DFT results

Crystal  Space group  Case  Method  Remark  Result
wurtzite-derived N2SiZn  -  Bi-for-Zn substitution (BiZn), site fraction 1/8  hybrid DFT (HSE06)  -  substitution energy 5.88 eV
BrCa3Cl2P  P4/mmm  -  DFT (PBEsol)  -  hole effective mass (harmonic mean over directions) 0.398 m_e; G_VRH 27.68 GPa; Young's modulus E in the Hill approximation 68.17 GPa; highest Γ-point phonon frequency of the simulation cell 284.8 cm⁻¹; energy of mixing ΔE_mix (reference states: Ca3PBr3 and Ca3PCl3, both in space group Pm-3m) 4.277 meV/atom; ν_VRH 0.232
Br4Cl2ReTl2(001) slab  C2/m  t_film = 17.7 Å  optB88-vdW  not the ground state  maximum atom-resolved spin moment 2.238 μ_B
Sc2ZrGa2  P4/mbm  Sn substituting for Ga, 1 in 12  PET-OMAD-S (machine-learned potential)  -  substitution energy -0.19 eV